DFT results

r2SCAN+rVV10 gives acetone adsorbed on α-cristobalite SiO2(101) with 2.4 OSiMe3 and 2.4 OH per nm² (coverage 0.61 per nm², reacted: C4H9O (with CH3 from the surface, on Si)) (remark: not checked against measurements; one of several forms of this termination; other products may be lower) a reactive adsorption energy from the gas (negative if exothermic) of -1.80 eV.
vdW-DF2 predicts that SiCl2 adsorbed on bare Rh(111) (coverage 1.01 per nm², reacted: split into SiCl (on Rh) and Cl (on Rh), 1 Si-Cl bond opened) (remark: the same calculation in r2SCAN+rVV10 missed its lab check; other products may be lower) has a reactive adsorption energy from the gas (negative if exothermic) of -2.85 eV.
r2SCAN+rVV10 gives the Mo(C6H6)2/Cu2O(111) adsorption system with a bare substrate (coverage 0.81 per nm², reacted: split into MoC6H6O (with O from the surface, on O) and C6H6 (on Cu), 6 Mo-C bonds opened) (remark: not checked against measurements; other products may be lower) a reactive adsorption energy from the gas (negative if exothermic) of -2.91 eV.
r2SCAN+rVV10 predicts that NF3(ads) on TiN(111) with NH termination, one NH on every next nitrogen lattice site (coverage 1.08 per nm², reacted: split into NHF2 (with H from the surface, unbound) and F (on Ti), 1 F-N bond opened) (remark: not checked against measurements; an idealized termination; other products may be lower) has a reactive adsorption energy from the gas (negative if exothermic) of -2.99 eV.
ωB97M-V//r2SCAN+rVV10 gives SiCl4 on an AlN(10-10) slab terminated by one OH per top Al atom and one H per top N atom (coverage 1.08 per nm², reacted: split into SiCl3 (on O) and Cl (unbound), 1 Si-Cl bond opened) (remark: not checked against measurements; the surface is metastable, as it has a lower form; other products may be lower) a reactive adsorption energy from the gas (negative if exothermic) of -1.49 eV.
HSE06-D3//r2SCAN+rVV10 predicts that SiMe3F adsorbed on hydroxylated monoclinic ZrO2(-111), with 4.5 bridging OH per nm² (coverage 0.75 per nm², reacted: split into SiC3H9 (on O) and F (on Zr), 1 Si-F bond opened) (remark: not checked against measurements; other products may be lower) has a reactive adsorption energy from the gas (negative if exothermic) of -1.46 eV.
ωB97M-V//r2SCAN+rVV10 predicts that XeF2 on the Si0.5Ge0.5(100) surface bearing OH on Si and H on Ge of every dimer in the alternate-side configuration (coverage 0.82 per nm², reacted: split into Xe (unbound), F (on Ge) and F (on Si), 2 Xe-F bonds opened) (remark: not checked against measurements; one random arrangement of the alloy; other products may be lower) has a reactive adsorption energy from the gas (negative if exothermic) of -6.93 eV.
vdW-DF2 gives H2O/Mo(110), clean surface (coverage 0.89 per nm², reacted: split into OH (on Mo) and H (on Mo), 1 O-H bond opened) (remark: the same calculation in r2SCAN+rVV10 missed its lab check; other products may be lower) a reactive adsorption energy from the gas (negative if exothermic) of -1.84 eV.
rev-vdW-DF2//r2SCAN+rVV10 predicts that adsorbed H2O2 on rutile TiO2(110) after chlorination to 2.6 terminal plus 2.6 bridging Cl per nm² (coverage 0.87 per nm², reacted: split into OH (on Ti) and OH (on Cl), 1 O-O bond opened) (remark: not checked against measurements; depends on the slab's thickness; other products may be lower) has a reactive adsorption energy from the gas (negative if exothermic) of -1.95 eV.
ωB97M-V//r2SCAN+rVV10 predicts that H2S adsorbed on bare amorphous Al2O3 (coverage 0.90 per nm², reacted: split into SH (on Al) and H (on O), 1 S-H bond opened) (remark: not checked against measurements; one small patch, and a learned potential made the glass; other products may be lower) has a reactive adsorption energy from the gas (negative if exothermic) of -1.72 eV.
r2SCAN+rVV10 predicts that SiHMe3 adsorbed on bare cubic TaN(100), distorted (coverage 0.65 per nm², reacted: split into SiC3H9 (on N) and H (on Ta), 1 Si-H bond opened) (remark: this method missed its lab check; the thin slab distorts; the surface is metastable, as it has a lower form; other products may be lower) has a reactive adsorption energy from the gas (negative if exothermic) of -1.40 eV.
HSE06-D3//r2SCAN+rVV10 predicts that HBr adsorbed at the bare (0001) face of β-Si3N4 (coverage 0.67 per nm², reacted: split into Br (on Si) and H (on N), 1 Br-H bond opened) (remark: not checked against measurements; the surface is metastable, as it has a lower form; other products may be lower) has a reactive adsorption energy from the gas (negative if exothermic) of -3.68 eV.